First-principles data

r2SCAN meta-GGA predicts that La$_{2}$PdGa$_{4}$Al$_{3}$ [P$\bar{4}$m2, #115] has a mean Bader charge on lanthanum atoms of 1.43 e, a mean Bader charge on palladium atoms of -0.95 e, a mean Bader charge on gallium atoms of -1.25 e and a mean Bader charge on aluminum atoms of 1.03 e.
r2SCAN meta-GGA gives Ba2BiPtO6 [Fm-3m] a mean Bader charge on barium atoms of 1.60 e, a mean Bader charge on bismuth atoms of 2.19 e, a mean Bader charge on platinum atoms of 1.64 e and a mean Bader charge on oxygen atoms of -1.17 e.
r2SCAN+U gives PbCuPdF$_{6}$ [C2, #5] a mean Bader charge on lead atoms of 1.66 e, a mean Bader charge on copper atoms of 1.44 e, a mean Bader charge on palladium atoms of 1.14 e and a mean Bader charge on fluorine atoms of -0.71 e.
r2SCAN+rVV10 gives ZnICl [Cmmm] a mean Bader charge on zinc atoms of 0.98 e, a mean Bader charge on iodine atoms of -0.37 e and a mean Bader charge on chlorine atoms of -0.61 e.
r2SCAN meta-GGA predicts that La2MgAg3Al4 [P-4m2] has a mean Bader charge on lanthanum atoms of 1.48 e, a mean Bader charge on magnesium atoms of 1.42 e, a mean Bader charge on silver atoms of -1.91 e and a mean Bader charge on aluminum atoms of 0.34 e.
r2SCAN meta-GGA gives Tl$_{3}$Y(PO$_{4}$)$_{2}$ [P$\bar{3}$m1, #164] a mean Bader charge on thallium atoms of 0.81 e, a mean Bader charge on yttrium atoms of 2.36 e, a mean Bader charge on phosphorus atoms of 3.87 e and a mean Bader charge on oxygen atoms of -1.56 e.
r2SCAN meta-GGA predicts that Au$_{3}$Zn$_{4}$Ga [P4/mmm, #123] has a mean Bader charge on gold atoms of -0.66 e, a mean Bader charge on zinc atoms of 0.45 e and a mean Bader charge on gallium atoms of 0.17 e.
r2SCAN+rVV10 gives FrYTe$_{2}$ [R$\bar{3}$m, #166] a mean Bader charge on francium atoms of 0.76 e, a mean Bader charge on yttrium atoms of 1.89 e and a mean Bader charge on tellurium atoms of -1.32 e.
r2SCAN meta-GGA predicts that Ni$_{2}$PdSe$_{4}$ [P$\bar{1}$, #2] has a mean Bader charge on nickel atoms of 0.44 e, a mean Bader charge on palladium atoms of 0.26 e and a mean Bader charge on selenium atoms of -0.29 e.
r2SCAN meta-GGA predicts that La$_{2}$YCoIn [P4/mmm, #123] has a mean Bader charge on lanthanum atoms of 0.97 e, a mean Bader charge on yttrium atoms of 1.47 e, a mean Bader charge on cobalt atoms of -1.52 e and a mean Bader charge on indium atoms of -1.88 e.
r2SCAN meta-GGA gives LaNi$_{2}$Sb$_{2}$ [P4/nmm, #129] a mean Bader charge on lanthanum atoms of 1.54 e, a mean Bader charge on nickel atoms of -0.40 e and a mean Bader charge on antimony atoms of -0.36 e.
r2SCAN meta-GGA predicts that YRhSn$_{2}$ [Cmcm, #63] has a mean Bader charge on yttrium atoms of 1.64 e, a mean Bader charge on rhodium atoms of -1.21 e and a mean Bader charge on tin atoms of -0.21 e.
r2SCAN meta-GGA predicts that CaLu$_{2}$O$_{4}$ [Fd$\bar{3}$m, #227] has a mean Bader charge on calcium atoms of 1.59 e, a mean Bader charge on lutetium atoms of 2.16 e and a mean Bader charge on oxygen atoms of -1.48 e.
r2SCAN+U gives Ba$_{2}$Cu$_{2}$NiF$_{12}$ [P$\bar{1}$, #2] a mean Bader charge on barium atoms of 1.77 e, a mean Bader charge on copper atoms of 1.72 e, a mean Bader charge on nickel atoms of 1.56 e and a mean Bader charge on fluorine atoms of -0.71 e.
r2SCAN meta-GGA gives Ca3LaIr [C2/m] a mean Bader charge on calcium atoms of 0.99 e, a mean Bader charge on lanthanum atoms of 0.13 e and a mean Bader charge on iridium atoms of -3.10 e.
r2SCAN meta-GGA gives CsGdW$_{2}$O$_{8}$ [P$\bar{3}$m1, #164] a mean Bader charge on cesium atoms of 0.91 e, a mean Bader charge on gadolinium atoms of 2.29 e, a mean Bader charge on tungsten atoms of 2.95 e and a mean Bader charge on oxygen atoms of -1.14 e.